Computed values

Crystal  Symmetry  Case  Theory  Remark  Result
BaMgAg2V2O8  P-3, #147  -  AM05  -  hole effective mass (harmonic mean over directions) 2.152 m₀
FeCo2PdN  P4/mmm, #123  -  MACE-MPA-0 (machine-learned potential)  -  elastic stiffness coefficient c44 95.64 GPa; Poisson's ratio (Hill) 0.291; longitudinal sound velocity vl (polycrystalline) 5.812 km s⁻¹; shear sound speed (polycrystalline) 3.156 km s⁻¹; Debye temperature from elastic constants 473.9 K
AlAsO4  P3121  +1.5% biaxial strain in the (0001) plane  TASK  -  theoretical energy gap 6.5 eV
GaNbO4  F-43m  -0.75% uniaxial strain along [110]  r2SCAN  without LO-TO splitting  ω_max(Γ) 1033 1/cm